Simulation summary

PBEsol on r2SCAN+rVV10 geometries gives an isolated GaN(110) slab of 10 cation planes built from the B1 (Fm-3m) phase (2×2 supercell, 5 H2O adsorbed on each surface per 50 Å² cell) (remark: not checked against measurements) a 0 K formation energy E_form relative to wurtzite bulk (P63mc) and H2O(g) of 523.9 meV per cation and an energy of the bulk phase the film was cut from, relative to bulk wurtzite (P63mc) of 873.2 meV per cation.